- K₃InBiAs (Pmc2₁): r2SCAN volume 34 Å³/atom